First-principles data

Task: estimate the r2SCAN result for BaGePoO₆ in P6̄c2, #188.
Answer: volume per atom 15.5 Å³/atom

Task: estimate the r2SCAN+rVV10 result for C₁₂H₁₉Cl₃O₂ in P2₁, #4.
Answer: me* 12.00 m_e